{"compound": "the reaction MoO2Br2* → MoO2Br* + Br* on Mo(110) precovered with 3.6 C2H5 per nm²", "system": "1.12 nm² cell", "method": "harmonic transition-state theory on rev-vdW-DF2", "remark": "this method missed its lab check on clean surfaces' barriers; the barrier may be too high, as the path starts above the reactants' lowest state; the saddle has no imaginary mode on a rigid slab; the layer rearranges into a higher form than its reference, and a lower one may exist; may be too fast, as any rise to the separated fragments isn't counted", "base-10 logarithm of the reaction probability per incident gas molecule at 300 °C, if not blocked by the layer": 0.0}
{"compound": "the reaction C2H4* → CH2CH* + H* on Rh(111) precovered with 4.0 C per nm²", "system": "1.01 nm² cell", "method": "harmonic transition-state theory on rev-vdW-DF2", "remark": "this method missed its lab check on clean surfaces' barriers; any barrier to entering the layer is left out", "base-10 logarithm of the reaction probability per incident gas molecule at 300 °C, if not blocked by the layer": 0.0}
{"compound": "reaction Ru(C2H5)Cp(CO)2* → Ru(CH3CH)Cp(CO)2* + H* on Ru(0001) precovered with 1.9 (Cp) per nm²", "system": "simulation cell of 1.59 nm² in the surface plane", "method": "harmonic transition-state theory on RPBE//rev-vdW-DF2", "remark": "may be too fast, as any rise to the separated fragments isn't counted", "base-10 logarithm of the reaction probability per incident gas molecule at 300 °C, if not blocked by the layer": -13.0}